At the DFT (PBEsol) level, the band of the O-H stretch of hydrogen-bonded OH bonded to Ta (one mode per cell) at the reacting site before the step Ta-O-H* + HfCl4 → Ta-O-HfCl3* + HCl (earlier: TaCl5 binds at O-H and loses Cl as HCl, then H2O replaces the grafted group's Cl with OH, releasing HCl (four times)) on α-cristobalite SiO2(101) with 4.9 single silanols per nm² (1.6 nm² cell) (remark: such values missed their lab check in r2SCAN+rVV10) shows a vibrational frequency in the harmonic approximation of 3210 1/cm.